- HfCoSi [Pnma, no. 62], Co-site Au (Au_{Co}), 1 out of 8: DFT-PBEsol density of states N(E) averaged over approximately EF ± 0.4 eV 0.665 states/eV per atom
- Mo3Rh [Pm-3n]: DFT-PBEsol density of states N(E) averaged over approximately EF ± 0.4 eV 1.157 states/eV per atom, isotropic shear modulus μ (Hill approximation) 107.3 GPa, Hill Young's modulus EH 286.2 GPa, elastic tensor component C11 519.7 GPa, elastic tensor component C12 170.3 GPa, elastic tensor component C44 76.60 GPa
- Pt₈Ge [I4/mmm, no. 139]: MACE-MPA-0 (machine-learned potential) formation enthalpy -0.1 eV per atom
- Zr₄NbGa₃ [I4/mcm, no. 140]: DFT-r2SCAN density of states N(E) averaged over approximately EF ± 0.4 eV 0.915 states/eV per atom, isotropic shear modulus μ (Hill approximation) 52.18 GPa, Hill Young's modulus EH 137.3 GPa, elastic tensor component C11 224.8 GPa, elastic tensor component C12 88.08 GPa, elastic tensor component C13 77.28 GPa
- Be₂Mg₄TeSe₂S₃ [Cm, no. 8]: PET-OMAD-S (machine-learned potential) isotropic shear modulus μ (Hill approximation) 18.42 GPa, Hill Young's modulus EH 49.68 GPa, highest Γ-point phonon frequency of the simulation cell 529.2 cm^-1, alloy formation enthalpy from the Cm parent compounds BeMg₂Te₂Se and BeMg₂SeS₂ 52.15 meV per atom, νH 0.349, longitudinal sound velocity vl (polycrystalline) 5.053 km/s
- Fr5Br2I3 [C2/m], (110) surface, 10.1 Å film: DFT-HSE06 specific surface energy 0.2 J/m²
- Bi₂S₃(0001) surface [R3̄c, no. 167], film thickness 6.2 Å: DFT-r2SCAN E_vac − E_VBM 5.1 eV
- MgTe2 [Pnnm], (010) surface, 17.6 Å film: DFT-r2SCAN specific surface energy 0.3 J/m²
- LaCu₂(100) surface [I4₁/amd, no. 141], film thickness 11.9 Å: r²SCAN+SOC (remark: doubtful: it includes the strain energy of another functional's geometry) specific surface energy 1.1 J/m²
- YRhAu2 [P4/mmm], Lu substituting for Y, 1 in 8: DFT-r2SCAN energy of substitution -0.1 eV
- Ca₄ZrPd₅ [P4/mmm, no. 123]: DFT-PBEsol bulk elastic modulus 73 GPa
- theta-TaN [P6̄m2, no. 187], Ta-site Nb (Nb_{Ta}), doped with 25% niobium: DFT-r2SCAN density of states N(E) averaged over approximately EF ± 0.4 eV 0.053 states/eV per atom
- Ca₂NiZn₇ [P4̄m2, no. 115], neutral Zn vacancy (V_{Zn}) (site 1 of 5), 30 atoms/cell: DFT-HSE06 density of states N(E) averaged over approximately EF ± 0.4 eV 0.345 states/eV per atom
- RbTlO(010) surface [C2/m, no. 12], film thickness 11.0 Å: HISS+SOC theoretical energy gap 2.2 eV
- CsPbBr₃ [Cmcm, no. 63]: DFT-HSE06 theoretical energy gap 3.6 eV
- tetradymite (Bi2Te2S) [R-3m], Br substituting for Te, 1 in 14: r²SCAN+D3(BJ) length of lattice vector a 4.298 Å, unit-cell parameter c 29.98 Å, average nearest-neighbor distance at the 3-coordinate dopant site 3.092 Å, relative change in mean atomic volume 0.418 %
- Ca₂PdPtIn₁₂ [I4/mmm, no. 139]: DFT-r2SCAN volume 25 Å3/atom
- Nb₂Al₃ [C2/m, no. 12]: DFT (LDA) density of states N(E) averaged over approximately EF ± 0.2 eV 0.498 states/eV per atom
- In₈PAs₆Sb [Cm, no. 8], In-site Cd (Cd_{In}) (site 8 of 8), 1 out of 16: DFT-r2SCAN length of lattice vector a 29.56 Å, lattice parameter b 4.287 Å, unit-cell parameter c 7.534 Å, average nearest-neighbor distance at the 4-coordinate dopant site 2.623 Å, relative change in mean atomic volume -0.368 %
- La₂Pd₄Ga₃Al [P4̄m2, no. 115]: optB88-vdW density of states N(E) averaged over approximately EF ± 0.4 eV 0.682 states/eV per atom
- Hf₄NO [P1̄, no. 2], neutral B in an interstitial position (Bᵢ), pure-element reservoirs, 36-atom supercell: DFT-r2SCAN formation enthalpy -0.4 eV
- Mn₂CoAl [F4̄3m, no. 216], Al-site Pt (Pt_{Al}), 1 out of 8: DFT-PBEsol (remark: doubtful: the moment doesn't fit the electron count, so bands are partly filled on this k-mesh) net spin magnetic moment per cell 13.61 μ_B, maximum atom-resolved spin moment 2.487 μ_B
- V₂S₃ [R3̄c, no. 167]: DFT (LDA) (remark: doubtful: it includes the strain energy of another functional's geometry) formation enthalpy -1.2 eV per atom
- Ir₃Rh(100) surface [I4/mmm, no. 139], film thickness 3.8 Å: DFT-r2SCAN mean nearest-neighbor separation 2.565 Å, geometric slab thickness excluding atomic radii 2.407 Å, separation of the closest pair of atoms 2.549 Å
- AuSnAs(100) surface [C2, no. 5], film thickness 16.7 Å: DFT-r2SCAN mean nearest-neighbor separation 2.550 Å, geometric slab thickness excluding atomic radii 15.19 Å, separation of the closest pair of atoms 2.464 Å
- PdZrF₆ [R3̄, no. 148], neutral Zr vacancy (V_{Zr}), 32 atoms/cell: DFT-r2SCAN (remark: doubtful: it relaxed to a cell whose proportions differ from the given one's by over 8%) density of states N(E) averaged over approximately EF ± 0.4 eV 0.763 states/eV per atom
- SrLaCuSe3 [P21/m], (010) surface, 8.2 Å film: DFT-PBEsol theoretical smallest valence-to-conduction band gap at the same k-point 1.543 eV
- TaIrCo(101̄0) surface [P6₃/mmc, no. 194], film thickness 14.6 Å: vdW-DF-cx density of states N(E) averaged over approximately EF ± 0.2 eV 0.761 states/eV per atom
- Nb₂CrRu [P4/mmm, no. 123]: DFT-r2SCAN volume 15 Å3/atom
- Cd3ZnS4 [R3m], neutral Cd vacancy (site 1 of 3), 32-atom cell: DFT-r2SCAN average outward relaxation of the first-neighbor shell around the defect -0.068 Å, maximum host-atom displacement 0.117 Å
- Ca₃Cu₂O₄Br₂ [I4/mmm, no. 139]: rVV10 formation enthalpy -2.1 eV per atom
- Sr₄Pt₃P [Pmm2, no. 25], Sr-site Na (Na_{Sr}) (next to 4 P and 3 Pt), 1 out of 16: DFT-r2SCAN length of lattice vector a 4.406 Å, lattice parameter b 4.445 Å, unit-cell parameter c 10.88 Å, average nearest-neighbor distance at the 7-coordinate dopant site 3.192 Å, relative change in mean atomic volume -0.673 %